Computed values

Q: What does GFN1-xTB (tight binding) give for Ge4SnC3 (P3m1)?
A: The volume per atom is 16.0 Å^3/atom.

Task: estimate the GFN1-xTB (tight binding) result for ordered In0.4Ga0.4Al0.2N (Imm2).
Answer: G_H 41.16 GPa and Hill-averaged Young's modulus 107.1 GPa

Task: estimate the PBE+D3(BJ) result for ordered WS1.25Se0.75 (Cm) (+1% strain along the [001] axis, no transverse cell relaxation).
Answer: theoretical band gap E_g 0.84 eV

Task: estimate the DFT-PBE result for Ag5CuSn2 (Immm) ((010)-plane biaxial strain: +0.8%).
Answer: longest center-to-vertex distance in the Sn coordination polyhedron 3.642 Å and strain along the (010) plane normal -0.855 %